- orthorhombic InAlAsSb (Pmm2), uniaxial ε_[010] = +2.4%, ε⊥ = 0: DFT-PBEsol lowest ω_opt(Γ) (< 0 if imaginary) 35.24 cm^-1
- hexagonal KZnP (P63/mmc), fixed RbZnP cell: MACE-MPA-0 (machine-learned potential) lowest ω_opt(Γ) (< 0 if imaginary) 38.83 cm^-1
- tetragonal Ag2CuZn (P4mm): r2SCAN+rVV10 lowest ω_opt(Γ) (< 0 if imaginary) 100.5 cm^-1
- GeSb2S4 (R-3m), -1% biaxial strain in the (0001) plane: r2SCAN+rVV10 lowest ω_opt(Γ) (< 0 if imaginary) 21.58 cm^-1
- tetragonal MgTiAgIn (P4mm): DFT-PBEsol lowest ω_opt(Γ) (< 0 if imaginary) 85.62 cm^-1, ρph(300 K) in the ab plane 24.85 micro-ohm cm, c-axis electron-phonon resistivity at 300 K 23.44 micro-ohm cm, electron-phonon coupling strength λ 0.299, electron mean free path at 300 K 6.169 nm
- hexagonal Ta3Co2In3 (P-62m): DFT-PBEsol lowest ω_opt(Γ) (< 0 if imaginary) 82.85 cm^-1
- CuAu-ordered CuInS2 (P-4m2): SOGGA lowest ω_opt(Γ) (< 0 if imaginary) 61.74 cm^-1
- hexagonal ScCo3B2 (P6/mmm), uniaxial strain ∥ [11-20]: +1%: DFT-r2SCAN lowest ω_opt(Γ) (< 0 if imaginary) 160.8 cm^-1